1. Y₃SnS₂ (space group Immm): r²SCAN tin electric field gradient (V_zz) 1.60 ×10²¹ V/m², asymmetry parameter of the electric field gradient at Sn 0.95, sulfur electric field gradient (V_zz) -0.99 ×10²¹ V/m², asymmetry parameter of the electric field gradient at S 0.15, magnitude of the S quadrupole coupling constant 1.66 MHz, highest pure quadrupole resonance frequency of sulfur 0.832 MHz